Simulation summary

monoclinic indium monoselenide (C2/m, monoclinic), +1.5% (100) biaxial strain; DFT-LDA; computed direct band gap: 1.021 eV; vs observed: unstrained InSe (hexagonal layered): smallest direct gap 1.4 eV
cubic caesium lithium sulphate (F-43m, cubic); r2SCAN meta-GGA; electron effective mass m*: 0.60 m_0
monoclinic Sn4S2SeTe (C2/m, monoclinic); r2SCAN meta-GGA; formation enthalpy: -0.35 eV atom⁻¹
rhombohedral Ta2Co3Cu (R-3m, rhombohedral), shear strain of +2.25% between the [0001] and [1-100] directions; r²SCAN+rVV10; D(E) averaged from about 0.2 eV below to about 0.2 eV above E_F: 0.889 states/eV per atom; strain energy per atom: 2.180 meV atom⁻¹; shear stress σ_s: 2.506 GPa